| Crystal | Space group | System | Functional | DOS within ~0.2 eV of E_F [states/eV per atom] |
|---|---|---|---|---|
| (110)-oriented tetragonal AuSnSb2 surface | I-42d | t_film = 4.5 Å | r²SCAN+D3(BJ) | 0.626 |
| (110)-oriented tetragonal ThNiSi surface | I41md | t_film = 5.7 Å | r²SCAN+rVV10 | 0.859 |
| (010)-oriented monoclinic Pd4CuSn surface | C2/m | t_film = 8.6 Å | r²SCAN+SOC | 0.405 |
| tetragonal Hf5PtZn4 | P4/mmm | - | r2SCAN | 0.513 |